Computed values

HSE12s gives a (110) slab of MgLa2Al intermetallic (Fm-3m) (13.5 Å slab) an electron work function of 3.36 eV. r2SCAN+SOC gives a (100) slab of CaPtPdGa2 intermetallic (P4/nmm) (8.2 Å slab) an electron work function of 3.79 eV. DFT-HSE06 gives the (100) surface of YRuZn2 (I4/mmm) (4.0 Å film) an electron work function of 2.61 eV. DFT-PBEsol gives a (001) slab of AgFeO2 (silver iron oxide) (C2/c) (5.0 Å slab) an electron work function of 4.57 eV. DFT-HSE06 predicts that a (110) film of TaNiGa (about 12 Å thick, with Al for the outermost Ga) has an electron work function of 4.40 eV. BEEF-vdW gives a (010) slab of MgAu3Zn4 intermetallic (C2/m) (3.6 Å slab) an electron work function of 4.26 eV. DFT-PBEsol predicts that the (11-20) surface of Sc2SiSe (R-3m) (5.7 Å film) has an electron work function of 3.94 eV. r2SCAN+rVV10 gives the (010) surface of La3Ni4Si2 (C2/m) (8.0 Å film) an electron work function of 3.54 eV. DFT-PBEsol predicts that TaTi2C2N(10-10) (P-3m1) (5.3 Å slab) has an electron work function of 4.09 eV. DFT-PBEsol gives a (110) slab of magnesium platinum palladium germanide MgPtPdGe (F-43m) (4.4 Å slab) an electron work function of 4.09 eV. DFT-r2SCAN gives a (11-20) slab of lithium chromium selenide LiCrSe2 (R-3m) (3.7 Å slab) (remark: doubtful) an electron work function of 4.82 eV. DFT-PBEsol predicts that a (110) slab of MgZrCo2 intermetallic (Fm-3m) (4.3 Å slab) has an electron work function of 3.83 eV.